Calculated properties

Within r2SCAN-D4/SMD//B3LYP-D4, the aqueous oxidation of the Si-H bond of Si(OSiH3)2(SiH3)-H (a cluster model of silicon's native oxide) by H2O2 with F⁻ (stepwise oxidation mechanism, with 3 additional explicit waters, etchant as a preformed complex at 1 M) (remark: this method missed its lab check; the change with temperature is unreliable) is found to have a common logarithm of the transition-state theory (TST) rate per bond per second with 1 molar pre-associated etchant at 80 °C of 4.9.
Within HSE06 on r2SCAN+rVV10 geometries, a bilayer of ZrSSe (S-Zr-Se from the bottom) on ZrSSe (Se-Zr-S from the bottom) in AcB AcB stacking (site order: bottom to top, uppercase = anion) (remark: not checked against measurements) is found to have a calculated E$_{gap}$ of 1.40 eV.